Calculated properties

Mo-W-Rh compound Mo2WRh5 (space group #38) | DFT-LDA (remark: doubtful: it includes the strain energy of another functional's geometry) | enthalpy of formation: -0.24 eV atom⁻¹